We ran HSE06 on r²SCAN geometries on a Zn atom (neighbours O at 1.98, 2.00, 2.01 and 2.09 Å; H at 1.81 Å; nearest metal Zn at 2.78 Å; 1.81 Å from the defect) at interstitial H (charge 0; as H on metal; nearest metals Zn at 1.8 Å, Zn at 1.9 Å, In at 2.5 Å, Ga at 2.8 Å and Zn at 3.4 Å) in a-InGaZnO₄ (cooling rate 3 K/ps) (remark: a learned potential made the glass; the structure isn't a minimum in HSE06; the isotropic part lacks core polarization; this form is never the stable one in HSE06) and found that its zinc-67 isotropic hyperfine constant is -39.7 MHz, its principal ⁶⁷Zn hyperfine coupling constant of smallest magnitude is -24.7 MHz, its principal ⁶⁷Zn hyperfine coupling constant of intermediate magnitude is -40.7 MHz and its principal ⁶⁷Zn HFCC (largest in magnitude) is -53.7 MHz.